Computed values

Compound	Symmetry	Case	Theory	Remark	Highest Γ-point phonon frequency [cm⁻¹]
Cs5AgCl4	I4/mmm	-0.8% uniaxial strain along [001]	PET-MAD-S 1.6 (machine-learned potential)	without LO-TO splitting	145
Rb2SnTeO6	R3	-	r2SCAN	without LO-TO splitting	668